Simulation summary

Task: estimate the r2SCAN meta-GGA result for WMoRuB2 [Cmmm].
Answer: average DOS within approximately ±0.2 eV of the Fermi level 0.673 states/eV per atom

Task: estimate the SevenNet-l3i5 (machine-learned potential) result for InAuO [P4/mmm] (remark: doubtful: it relaxed to a cell whose proportions differ from the given one's by over 8%; without LO-TO splitting).
Answer: maximum zone-center phonon frequency (no LO-TO splitting) 188 cm-1